Crystal & Space group & System & Functional & Remark & Result & expt. \\
\hline
ordered Hf0.75Ti0.25C & C2/m & neutral hafnium antisite on the titanium site (Hf_Ti), calculated in a cell of 32 atoms & PBEsol & - & near-Fermi-level density of states (DOS, window half-width ≈ 0.4 eV) 0.151 states/eV per atom & - \\
CuSnO2 & P4mm & - & LDA & - & near-Fermi-level density of states (DOS, window half-width ≈ 0.2 eV) 0.450 states/eV per atom; avg. Fermi velocity vF 3.426 10⁵ m/s & - \\
Pt3S2Se4 & P-3m1 & platinum-site bismuth (Bi_Pt) (next to 6 Se), 1 out of 12 & PBE+D3(BJ) & - & cell length a 3.717 Å; c-axis length 14.74 Å; average distance from the dopant site to its 6 nearest neighbors 2.784 Å; atomic volume change ΔΩ/Ω0 3.418 % & - \\
InGaAlAs3 & - & (010)-oriented slab, t_film ≈ 10 Å, surface ∥ parent {100}_tet, P replacing the outermost As & r²SCAN & - & electron affinity (EA) 4.25 eV & - \\
ordered LiCd0.5Zn0.5P(11-20) surface & R3m & film thickness 8.4 Å & WC & - & computed bandgap 1.26 eV & - \\
Zn5SSe2Te2 & R3m & (11-20) surface, 6.1 Å film & PBEsol & - & average nearest-neighbor distance 2.416 Å; slab thickness d between the centres of the outermost atoms 4.767 Å; minimum atomic pair distance r_min 2.254 Å & - \\
Sn2SSe3 & P2/m & Sb substituting for Sn (site 3 of 4), 12.5% Sb & HSE06 & doubtful: the step to a band edge, which was taken from another method's bands, may not hold here & computed ε(lowest unoccupied) − ε(highest occupied) 0.000 eV & - \\
ordered Cd0.75Hg0.25S0.5Se0.5(010) surface & Cm & film thickness 10.8 Å & PBE & - & ionization potential (IP) 5.68 eV & - \\
wurtzite InN & P63mc & (11-20) surface, 5.4 Å film & PBEsol & doubtful: it includes the strain energy of another functional's geometry & surface energy per unit area 1.46 J/m² & - \\
w-boron nitride(10-10) surface & - & film thickness 8.8 Å & HSE06 & - & computed bandgap 5.17 eV & bulk BN (hexagonal, P63/mmc): band gap 5.96 eV (quasi-direct) \\
In6PN5 & P31m & (10-10) surface, 10.9 Å film & PBEsol & - & computed Eg (direct) 0.495 eV & - \\
RuCoSi2 & P21 & (001) surface, 9.1 Å film & PBEsol & - & near-Fermi-level density of states (DOS, window half-width ≈ 0.2 eV) 0.469 states/eV per atom & - \\